Calculated properties

We ran r2SCAN on Mg impurity in the Σ17 (410)/[001] symmetrical tilt grain boundary of fcc Cu (ground-state solute position, one solute per 0.79 nm² of boundary) and found that its r_min(Mg–Cu) measured from the solute is 2.68 Å, its Bader charge of the Mg solute is 1.60 e and its V_Vor(Mg solute) is 15.4 Å³.